DFT results

With r²SCAN, we obtain for hexagonal Ag1 Ge2 Mg4 Pt1 in P-6m2, hexagonal a formation energy of -0.27 eV per atom. With PBEsol, we obtain for Y2ZnGeO6 in R-3 a formation energy of -2.61 eV per atom. Calculations on trigonal Mo1 Se3 Te3 Zr2 in P3m1, trigonal with PBEsol (remark: doubtful: it includes the strain energy of another functional's geometry) yield a formation energy of -0.82 eV per atom. Calculations on rhombohedral Bi1 I6 In1 Na2 in R3, rhombohedral with HSE06 yield a formation energy of -0.94 eV per atom. Calculations on rhombohedral As2 Ga2 In3 P3 in R3m, rhombohedral with MACE-MPA-0 (machine-learned potential) yield a formation energy of -0.26 eV per atom. With r²SCAN, we obtain for monoclinic Ge1 Si3 Ta1 Ti1 in C2, monoclinic a formation energy of -0.43 eV per atom. With HSE06, we obtain for orthorhombic Ge2 Ta1 in Fddd, orthorhombic a formation energy of -0.23 eV per atom. With HSE06, we obtain for Zn4NiAu in P4/mmm a formation energy of -0.19 eV per atom. With LDA, we obtain for orthorhombic Hf1 N4 V1 Zr2 in Pmmm, orthorhombic (remark: doubtful: it includes the strain energy of another functional's geometry) a formation energy of -1.92 eV per atom. With r2SCAN+rVV10, we obtain for MoOBr2I2 in C2/m a formation energy of -1.00 eV per atom. With LDA, we obtain for cubic Ag1 Cu1 Sc1 Zn1 in F-43m, cubic a formation energy of -0.24 eV per atom. Calculations on tetragonal Ga1 In2 Sb3 in I-4m2, tetragonal with LDA yield a formation energy of -0.11 eV per atom. Calculations on cubic Cd1 Li1 Nb1 Pt1 in F-43m, cubic with rSCAN yield a formation energy of -0.36 eV per atom. With HSE06, we obtain for tetragonal Al4 Ga3 La1 in P4/mmm, tetragonal a formation energy of -0.29 eV per atom. Calculations on hexagonal Lu1 Pd1 Si1 in P6_3/mmc, hexagonal with PET-MAD-S 1.6 (machine-learned potential) yield a formation energy of -0.96 eV per atom. With r2SCAN+rVV10, we obtain for rhombohedral Ba2 I2 Te1 in R-3m, rhombohedral a formation energy of -2.20 eV per atom. With PBEsol, we obtain for MgHfPd in P4/nmm a formation energy of -0.53 eV per atom. Calculations on trigonal Ag1 S2 Sc1 in P3m1, trigonal with LDA (remark: doubtful: it includes the strain energy of another functional's geometry) yield a formation energy of -1.30 eV per atom. Calculations on gamma-MgH2 in Pbcn (started as Pca21) with LDA yield a formation energy of -0.30 eV per atom. Measurements on MgH2 (P42/mnm) find a formation enthalpy of -75 kJ/mol (298 K). Calculations on cubic Lu2 S7 Zr2 in Fd-3m, cubic with r²SCAN yield a formation energy of -1.82 eV per atom. With vdW-DF2, we obtain for tetragonal Ga1 K1 S4 Si1 in I-4, tetragonal a formation energy of -1.00 eV per atom. With RPA@r2SCAN, we obtain for monoclinic Au1 La1 S2 in C2/m, monoclinic a formation energy of -1.48 eV per atom. With HSE06, we obtain for orthorhombic Cu3 Pd1 in Pmm2, orthorhombic (remark: doubtful: it includes the strain energy of another functional's geometry) a formation energy of -0.11 eV per atom. With PBEsol, we obtain for orthorhombic Ag1 Ru3 Si4 Yb2 in C222, orthorhombic a formation energy of -0.69 eV per atom.